formula; symmetry; system; functional; result
TiTe2; P63mc; under biaxial strain of +4.5% in the (0001) plane, other dimensions fixed; DFT (LDA); "density of states N(E) averaged over approximately EF ± 0.2 eV 0.535 states/eV per atom; E_strain 33.41 meV per atom; direction-averaged in-plane stress σip (positive for tension) 4.213 GPa"
Co2SnGe2; P-3m1; -; DFT (LDA); density of states N(E) averaged over approximately EF ± 0.2 eV 0.547 states/eV per atom
PdPtAgGa; I4/mmm; -; DFT-PBEsol; density of states N(E) averaged over approximately EF ± 0.2 eV 0.263 states/eV per atom
TiCu3; Pm-3m; -; PBEsol+SOC; "density of states N(E) averaged over approximately EF ± 0.2 eV 1.451 states/eV per atom; largest atomic spin magnetic moment 0.568 Bohr magnetons; maximum absolute local orbital moment 0.004 Bohr magnetons"
Hf2InC MAX phase; -; at 4 gigapascals; MS0; density of states N(E) averaged over approximately EF ± 0.2 eV 0.229 states/eV per atom
W2Al; I4/mcm; -; DFT-PBEsol; "density of states N(E) averaged over approximately EF ± 0.2 eV 0.626 states/eV per atom; G_VRH 111.7 GPa; Young's modulus E in the Hill approximation 290.7 GPa; elastic stiffness constant C11 362.8 GPa; elastic stiffness constant C12 221.0 GPa; elastic stiffness constant C13 154.9 GPa"
Ge5C; I-4m2; -; DFT-PBEsol; density of states N(E) averaged over approximately EF ± 0.2 eV 0.112 states/eV per atom
Ga3AsSb2; P3m1; at 4 gigapascals; GAM; density of states N(E) averaged over approximately EF ± 0.2 eV 0.031 states/eV per atom